[r²SCAN] CoF3 in C2: E(lowest collinear) − E(noncollinear) = 0.0 meV per magnetic atom, frozen-geometry noncollinear (NCL) energy gain = 0.0 meV per magnetic atom, noncoplanar stabilization energy relative to the most stable coplanar or collinear spin configuration = 0.0 meV per magnetic atom, energy gain of the lowest magnetic state found (collinear or noncollinear) over the trial's own order = 0.0 meV per magnetic atom, net magnetic moment per magnetic atom with unconstrained spin directions = 0.80 μ_B, magnetization allowing for noncollinear spins = 0.17 T